First-principles data

| compound | case | method | Si-C-Ge angle [°] |
|---|---|---|---|
| alpha-quartz silicon(IV) oxide | O-site C adjacent to Si-site Ge (C_O–Ge_Si), charge -1, C1 symmetry, atom: the defect's C, with 1 Si and 1 Ge as neighbours | r²SCAN | 120 |